diamond cubic Si (space group Fd-3m), Pt on Si's site next to interstitial O, charge +1, spin 1/2, about Cs symmetry, nucleus: Si with 4 Si at 2.35 to 2.37 Å, 5.89 Å from the atom with the most spin, mean of 2 alike
functional: DD-PBE0 on HSE06 geometries
remark: probably depends on the cell's size; the isotropic part lacks core polarization
isotropic ²⁹Si hyperfine coupling a: -4.23 MHz
axial ²⁹Si hyperfine coupling b (A∥ = a + 2b): -1.81 MHz

4H-SiC, complex of C-site N and a H interstitial defect, 4H polytype, charge +1, spin 1/2, on the quasi-cubic site of C, about Cs symmetry, nucleus: Si with 4 C at 1.88 to 1.90 Å, 3.94 Å from the atom with the most spin, mean of 2 alike
functional: DD-PBE0 on HSE06 geometries
remark: this charge is never the stable one; the isotropic part lacks core polarization
isotropic ²⁹Si hyperfine coupling a: -27.8 MHz
axial ²⁹Si hyperfine coupling b (A∥ = a + 2b): -4.27 MHz